First-principles data

Compound	System	Method	Remark	Result
amorphous HfO2 with 6.7 OH per nm²	dicarbonyl(cyclopentadienyl)cobalt adsorbed, 1.19 nm² cell	r²SCAN+rVV10	one patch of a glass that a learned potential made	d_min(O_molecule–H_surface) 1.98 angstrom; Q_Bader(adsorbate) -0.01 e
bare (100) face of TiN	reaction [C3H4F3S]* + Ru(tmm)(CO)3 → [C3H4F3S]Ru(tmm)(CO)2* + CO (Ru(tmm)(CO)3 = tricarbonyl(trimethylenemethane)ruthenium) at a full inhibitor layer of CF3C2H4SH (bound by CF3C2H4SH → C3H4SF3* + ½ H2; 5.6 per nm²), 1.78 nm² of surface per supercell	optB88-vdW//r²SCAN+rVV10	not checked against measurements; from a constrained structure, not a true saddle	TS energy relative to separated reactants 7.80 eV; reaction barrier from the adsorbed state 8.17 eV